Q: What does HSE06 ΔSCF on r2SCAN geometries give for an O atom (neighbours Ga at 1.92 Å (which has 4 O), Zn at 1.99 Å (4 O), Ga at 2.06 Å (3 O), In at 2.39 Å (6 O); 3.6 Å from the defect) at an O vacancy (charge 0; the missing O was bonded to 3 Ga; nearest metals Ga at 1.6 Å, Ga at 1.8 Å, Ga at 2.4 Å, Zn at 2.7 Å and Ga at 3.5 Å) in non-crystalline In–Ga–Zn oxide with [In]:[Ga]:[Zn] = 1:2:1 (remark: not checked against measurements; a learned potential made the glass)?
A: The O 1s chemical shift in binding energy, referenced to the average of all O sites in the defect-free film is 0.59 eV.

Task: estimate the r2SCAN result for an O atom (bonded to 1 In, 2 Ga and 1 Zn at 1.85 to 2.40 Å) in InGaZnO$_{4}$ in the amorphous state (defect-free, quenched sample 2) (remark: such values missed their lab check; a learned potential made the glass).
Answer: ¹⁷O NMR quadrupolar coupling parameter C_Q 3.63 MHz and EFG asymmetry parameter η 0.73

Task: estimate the RPBE + Boltzmann transport result for Hf$_{2}$Si (dihafnium silicide) in I4/mcm (remark: the same calculation in r2SCAN missed its lab check).
Answer: phonon-limited electron mean free path at 295 K along the a axis, calculated as ρλ divided by the phonon-limited resistivity 8.18 nm, electron mean free path λ along c at 295 K, from the ρλ product and the phonon-limited resistivity 7.49 nm, current-weighted average electronic mean free path in the a direction at 295 K 9.32 nm and current-weighted electron MFP along c at 295 K 8.74 nm

Q: What does PBEsol on r2SCAN+rVV10 geometries give for a freestanding (001)-oriented ZrO$_{2}$ thin film 6 cation layers thick, cut from the ferroelectric orthorhombic Pca2_1 phase (polar axis c, 1×2 cell, with 2 × (OH⁻ added on the positive face and H⁺ added on the negative face), doped with 1 Sr for Zr and 1 O vacancy per 53 Å² cell, dopants in the middle layers) (remark: not checked against measurements)?
A: The solution energy E$_{sol}$ referenced to NaCl-type SrO and monoclinic ZrO$_{2}$ is -0.056 eV per Sr.